Compound; Space group; Method; Result
C6H8NNaO5; Ima2; r²SCAN+rVV10; "percentage lattice strain Δa/a at 1% volume dilatation 0.46; percent change in lattice parameter b per 1% change in volume 0.03; Δc/c0 in percent at a ΔV/V0 of 1% 0.51"
Ca2MgAs2; Cmc21; r²SCAN+rVV10; "percentage lattice strain Δa/a at 1% volume dilatation 0.18; percent change in lattice parameter b per 1% change in volume 0.25; Δc/c0 in percent at a ΔV/V0 of 1% 0.56"
Sr6GaN5; P63/mcm; r2SCAN meta-GGA; "percentage lattice strain Δa/a at 1% volume dilatation 0.32; Δc/c0 in percent at a ΔV/V0 of 1% 0.35"
Ag2HgSnSe4; Pmn21; r²SCAN+rVV10; "percentage lattice strain Δa/a at 1% volume dilatation 0.42; percent change in lattice parameter b per 1% change in volume 0.35; Δc/c0 in percent at a ΔV/V0 of 1% 0.23"
Gd2TiO5; Pnma; r2SCAN meta-GGA; "percentage lattice strain Δa/a at 1% volume dilatation 0.43; percent change in lattice parameter b per 1% change in volume 0.28; Δc/c0 in percent at a ΔV/V0 of 1% 0.28"
Mg3V2O8; Cmce; r2SCAN meta-GGA; "percentage lattice strain Δa/a at 1% volume dilatation 0.38; percent change in lattice parameter b per 1% change in volume 0.29; Δc/c0 in percent at a ΔV/V0 of 1% 0.32"
ZnC4N6; Pnma; r²SCAN+rVV10; "percentage lattice strain Δa/a at 1% volume dilatation 0.09; percent change in lattice parameter b per 1% change in volume 0.19; Δc/c0 in percent at a ΔV/V0 of 1% 0.72"
MgRu2O8; P1; r²SCAN+rVV10; "percentage lattice strain Δa/a at 1% volume dilatation 0.30; percent change in lattice parameter b per 1% change in volume 0.19; Δc/c0 in percent at a ΔV/V0 of 1% 1.01"
Zr5InPb3; P63/mcm; r2SCAN meta-GGA; "percentage lattice strain Δa/a at 1% volume dilatation 0.33; Δc/c0 in percent at a ΔV/V0 of 1% 0.34"
PdPtF6; R-3; r2SCAN meta-GGA; "percentage lattice strain Δa/a at 1% volume dilatation 0.47; Δc/c0 in percent at a ΔV/V0 of 1% 0.07"
W2CoB2; Immm; r2SCAN meta-GGA; "percentage lattice strain Δa/a at 1% volume dilatation 0.32; percent change in lattice parameter b per 1% change in volume 0.34; Δc/c0 in percent at a ΔV/V0 of 1% 0.34"
In2Te5; I4/m; r²SCAN+rVV10; "percentage lattice strain Δa/a at 1% volume dilatation 0.39; Δc/c0 in percent at a ΔV/V0 of 1% 0.22"